Simulation summary

When In₂PbZr₅ (I4/mmm) is calculated with TM, the electronic density of states near the Fermi level (within about 0.2 eV) is 0.887 states/eV per atom.

When Sc3Ru2Zn4 (C2/m) is calculated with DFT (LDA), the electronic density of states near the Fermi level (within about 0.2 eV) is 0.504 states/eV per atom.

When Ir₅Mn (Pm) (under 4 GPa pressure) is calculated with DFT (r2SCAN), the electronic density of states near the Fermi level (within about 0.2 eV) is 0.908 states/eV per atom, the spin polarization ratio near the Fermi energy is 27.02 % and the largest local magnetic moment (spin contribution) is 3.288 μB.

When BiCoCu (F4̄3m) is calculated with r2SCAN+rVV10, the electronic density of states near the Fermi level (within about 0.2 eV) is 1.139 states/eV per atom, the mean Fermi velocity ⟨vF⟩ is 3.131 10⁵ m/s, the spin polarization ratio near the Fermi energy is -65.17 % and the largest local magnetic moment (spin contribution) is 1.666 μB.